Task: estimate the RPBE on rescaled r²SCAN geometries result for a self-supporting film (orientation (010), thickness 0.9 nm) of TiSi2 in Cmcm, #63 (6 atomic layers, both faces Si-terminated and cut 1.99 Å above the next Ti layer, 300 K, current along [001]) (remark: not checked against measurements).
Answer: Sharvin conductance per unit width with EF shifted by -0.2 eV 10.6 G₀/nm, Sharvin conductance per unit width with EF shifted by -0.1 eV 11.1 G₀/nm, Sharvin conductance per unit width with EF shifted by +0.1 eV 7.93 G₀/nm and Sharvin conductance per unit width with EF shifted by +0.2 eV 7.15 G₀/nm

Q: What does BEEF-vdW on rescaled rev-vdW-DF2 geometries give for inward diffusion of O at the ferromagnetic Co(0001) surface (2.1 O atoms/nm², from its most stable site up to 2.15 Å deep to that 2.15 to 4.3 Å deep)?
A: The overall barrier height excluding zero-point energy is 1.67 eV.

Task: estimate the PBE0-D3(BJ)//ωB97X-D3(BJ) result for the electron-attachment-induced cleavage of vapor-phase SiOF2 into neutral SiOF and the atomic fluorine anion (remark: not checked against measurements).
Answer: 0 K thermochemical threshold energy 2.74 eV

Task: estimate the r²SCAN ΔSCF result for an In atom (neighbours O at 2.11, 2.15, 2.17, 2.21 and 2.27 Å; nearest metal Ga at 3.29 Å; 2.17 Å from the defect) at an O vacancy (charge +2; the missing O was bonded to 3 In and 1 Ga; nearest metals In at 2.2 Å, Ga at 2.2 Å, In at 2.4 Å, In at 2.7 Å and Zn at 3.0 Å) in amorphous In-Ga-Zn oxide (In:Ga:Zn = 4:1:1) (remark: not checked against measurements; a learned potential made the glass; includes a lasting rearrangement of the glass; without the cell's charged background, about 0.2 eV higher per unit of positive charge).
Answer: In 3d core-level shift (CLS) from the mean In binding energy in the pristine film 0.69 eV

Task: estimate the DFT-PBEsol result for aluminum-doped tetragonal Hf0.5Zr0.5O2 (space group P42/nmc) with Al on 6.25% of its cation sites and compensating vacancies on 1.56% of its O sites (clamped to the polar phase's (111) plane at +2% biaxial strain, in its own lowest orientation, one quasi-random Hf15Zr15Al2O63 cell) (remark: not checked against measurements; the tetragonal cell is distorted, and is tetragonal only on average).
Answer: short lattice constant of the pseudocubic cell 5.068 Å, intermediate-length cell edge in the pseudocubic setting 5.073 Å and longest edge of the pseudocubic cell 5.204 Å

Task: estimate the DD-RSH-CAM result for an interstitial magnesium atom (Mg_i) in bixbyite In2O3 in Ia-3, #206 (remark: a further charge may be stable; a lower state may be missing; this method missed its lab check).
Answer: highest thermodynamically stable charge state 2 e and lowest stable charge state 0.00 e

Task: estimate the r²SCAN+rVV10 result for the reaction Si-O + NH3 → Si-NH2 + H-O of one molecule with one Si-O bond in porous OSG low-k dielectric (SiCOH) with Si:CH3 = 3:2 (represented by Si27C18O45H54) (at one 1.63 Å bond picked as typical, with the attacked Si bonded to 4 O, and the leaving O to 2 Si at an angle of 137° to the bond, with the molecule beside it, before it reacts) (remark: the glass is a bond-switching model).
Answer: r(Si_attacked–O_leaving) 1.61 Å, separation between the Si under attack and the incoming molecule's N 3.27 Å, distance of the transferred hydrogen atom from the molecule's nitrogen atom 1.02 Å and distance between the leaving-group oxygen and the transferring hydrogen 2.73 Å

Q: What does DFT-HSE06 give for a titanium dopant on a niobium site (Ti_Nb) in ferroelectric LiNbO3 in R3c, #161 (remark: this charge state isn't settled)?
A: The shortest Ti–O separation, defect charge +3 is 1.75 Å, the Ti displacement from the ideal lattice site, charge state +3 is 0.65 Å, the shortest Ti–O separation, defect charge +2 is 1.78 Å, the Ti displacement from the ideal lattice site, charge state +2 is 0.61 Å, the shortest Ti–O separation, defect charge -1 is 1.84 Å and the Ti displacement from the ideal lattice site, charge state -1 is 0.05 Å.